According to r²SCAN+rVV10, the reaction Si-O-H* + SiMe3(NMe2) → Si-O-SiMe3* + HNMe2 (next cycle's ligand exchange; following O-H* + SiCl4 → O-SiCl3* + HCl and then O-SiCl3* + H2O → O-SiCl2(OH)* + HCl and then O-SiCl2(OH)* + H2O → O-SiCl(OH)2* + HCl and then O-SiCl(OH)2* + H2O → O-Si(OH)3* + HCl; the grafted Si is bonded to one O of the surface) on SiO2(101) (α-cristobalite, 4.9 single silanols/nm²) (1.63 nm² supercell) has a saddle-point distance R(H···N) of the bond formed in the reaction of 1.04 Å, a saddle-point distance R(Si···O) of the bond formed in the reaction of 2.28 Å, a TS bond length of the scissile O-H bond of 1.70 Å and a TS bond length of the scissile Si-N bond of 1.91 Å.
At the r²SCAN+rVV10 level, the reaction O-H* + Sn(NMe2)4 → O-Sn(NMe2)3* + HNMe2 (first ligand exchange) on hydroxylated monoclinic HfO2(-111), with 2.3 terminal OH, 2.3 bridging OH and 2.3 H2O per nm² (1.31 nm² cell) shows a R(H-N) in the transition-state geometry, new bond of 1.27 Å, a R(Sn-O) in the transition-state geometry, new bond of 2.14 Å, a TS bond length of the O–H bond that is cleaved of 1.23 Å, a TS bond length of the Sn–N bond that is cleaved of 2.14 Å and a lower bound on the magnitude of the imaginary frequency at the transition state of 638 cm^-1.